formula & symmetry & case & theory & interatomic distance d_B–O from the defect B, averaged over 3 adjacent O atoms [angstrom] & d(F–Si) at the defect [angstrom] \\
\hline
α-quartz SiO$_2$ & P3$_2$21 & F–B complex ($\mathrm{F_{O}}$–$\mathrm{B_{Si}}$), C1-symmetric defect with net charge 0 & RPBE at r2SCAN's lattice & 1.381 & 1.598 \\